CuAu$_{2}$ (space group I4/mmm, no. 139) / DFT (r2SCAN) / electric field gradient (EFG) V$_{zz}$ at gold nuclei 4.22 ×10²¹ V/m² / electric field gradient asymmetry η at the gold nucleus 0.00
Sr$_{3}$AuAl$_{3}$Si$_{2}$ (space group P$\bar{6}$2m, no. 189) / DFT (r2SCAN) / electric field gradient (EFG) V$_{zz}$ at gold nuclei 1.44 ×10²¹ V/m² / electric field gradient asymmetry η at the gold nucleus 0.00
SrPtGa$_{2}$Si (space group Imm2, no. 44) / DFT (r2SCAN) / electric field gradient (EFG) V$_{zz}$ at platinum nuclei 10.7 ×10²¹ V/m² / electric field gradient asymmetry η at the platinum nucleus 0.65
RbAuP (space group Cmce, no. 64) / r2SCAN+rVV10 / electric field gradient (EFG) V$_{zz}$ at gold nuclei -70.3 ×10²¹ V/m² / electric field gradient asymmetry η at the gold nucleus 0.31
K$_{2}$BaHgSb$_{2}$ (space group Pmc2$_{1}$, no. 26) / r2SCAN+rVV10 / electric field gradient (EFG) V$_{zz}$ at mercury nuclei 15.2 ×10²¹ V/m² / electric field gradient asymmetry η at the mercury nucleus 0.65
Zr$_{4}$PdPt (space group Cmmm, no. 65) / DFT (r2SCAN) / electric field gradient (EFG) V$_{zz}$ at platinum nuclei -15.8 ×10²¹ V/m² / electric field gradient asymmetry η at the platinum nucleus 0.05
Pt3B (space group Imm2) / DFT (r2SCAN) / electric field gradient (EFG) V$_{zz}$ at boron nuclei -0.30 ×10²¹ V/m²
CrPt$_{2}$Au (space group P4/mmm, no. 123) / DFT (r2SCAN) / electric field gradient (EFG) V$_{zz}$ at platinum nuclei -6.71 ×10²¹ V/m² / electric field gradient asymmetry η at the platinum nucleus 0.04
VPtGa (space group P2$_{1}$/m, no. 11) / DFT (r2SCAN) / electric field gradient (EFG) V$_{zz}$ at platinum nuclei -21.5 ×10²¹ V/m² / electric field gradient asymmetry η at the platinum nucleus 0.06
Li$_{2}$Mg$_{6}$Au (space group P$\bar{3}$m1, no. 164) / DFT (r2SCAN) / electric field gradient (EFG) V$_{zz}$ at gold nuclei 2.91 ×10²¹ V/m² / electric field gradient asymmetry η at the gold nucleus 0.00 / abs(C$_{Q}$) for Au 38.5 MHz / highest nuclear quadrupole resonance frequency of gold 19.2 MHz
AgAu$_{2}$Zn$_{3}$ (space group Cmmm, no. 65) / DFT (r2SCAN) / electric field gradient (EFG) V$_{zz}$ at gold nuclei 2.96 ×10²¹ V/m² / electric field gradient asymmetry η at the gold nucleus 0.07 / abs(C$_{Q}$) for Au 39.2 MHz / highest nuclear quadrupole resonance frequency of gold 19.6 MHz
Ti$_{4}$AuC$_{2}$S (space group P$\bar{6}$m2, no. 187) / DFT (r2SCAN) / electric field gradient (EFG) V$_{zz}$ at gold nuclei -30.1 ×10²¹ V/m² / electric field gradient asymmetry η at the gold nucleus 0.00 / abs(C$_{Q}$) for Au 399 MHz / highest nuclear quadrupole resonance frequency of gold 199 MHz / electric field gradient (EFG) V$_{zz}$ at carbon nuclei 0.21 ×10²¹ V/m²